{"formula": "CaSnSe2", "sg": "P4/nmm", "xc": "r2SCAN+rVV10", "ΔE_f [eV/atom]": -1.37}
{"formula": "LaPtZn2Ga", "sg": "Imm2", "xc": "r²SCAN", "σ_abs/V for a small spherical nanoparticle in water at λ = 400–700 nm [μm²/μm³]": 23, "σ_abs/V for a small spherical nanoparticle in water at λ = 700–1350 nm [μm²/μm³]": 3.9}
{"formula": "NaGeCl3", "sg": "P2_1/c", "xc": "r2SCAN+rVV10", "density-of-states mass m_d* for holes [m₀]": 3.3, "effective DOS N_v (T = 300 K) [per cm³]": 1.5e+20, "energy separation between the two highest valence bands [eV]": 0.00}
{"formula": "MnGeS3", "sg": "P2_1/c", "xc": "r2SCAN+rVV10", "electron mass 10° off the ab-plane normal [m₀]": 1.8, "electron effective mass m_e* along the b direction [m₀]": 4.6, "effective electron mass at 10° to the a direction [m₀]": 5.9}
{"formula": "CaLaIr2Zn", "sg": "Imm2", "xc": "r²SCAN", "lightness in the CIE L*a*b* color space": 75, "CIE 1976 a* coordinate": 2, "colour coordinate b*": 6, "C* value in CIELAB color space": 6}
{"formula": "LiTl2U2S6", "sg": "C2/m", "xc": "r2SCAN+rVV10", "abs(m_spin) on U (SOC) [μ_B]": 1.42}
{"formula": "Li2GeSiSe4", "sg": "Pmn2_1", "xc": "r2SCAN + spin-orbit coupling", "valence-band spin-splitting energy [meV]": 0.00, "valence-band spin-splitting constant [eV Å]": 0.05, "CB spin splitting [meV]": 0.00, "coefficient α of the linear-in-k spin splitting in the conduction band [eV Å]": 0.10}
{"formula": "Ti2PtCu", "sg": "P2_1/m", "xc": "r²SCAN", "⟨V_Bader⟩(Ti) [Å³]": 10.5, "⟨V_Bader⟩(Pt) [Å³]": 23.6, "⟨V_Bader⟩(Cu) [Å³]": 14.8}
{"formula": "RbPu2S6", "sg": "Immm", "xc": "r2SCAN+rVV10", "net magnetic moment μ [μB/atom]": 1.00}
{"formula": "Cs4Y3NpSe8", "sg": "R-3m", "xc": "r2SCAN+rVV10 shifted to the HSE06 gap", "n_∞": 2.26, "electronic dielectric constant": 5.12, "refractive index at a wavelength of 589 nm": 2.46, "Δn (long-wavelength limit)": 0.123, "Δn at 589 nm": 0.237, "threshold energy for direct absorption of 1 per micrometer [eV]": 1.90}
{"formula": "Fr4ICl3", "sg": "Cmmm", "xc": "r2SCAN+rVV10", "ΔE_f [eV/atom]": -2.07}
{"formula": "EuB2C2", "sg": "I4/mcm", "xc": "r²SCAN", "average volume per atom [Å3/atom]": 11.1}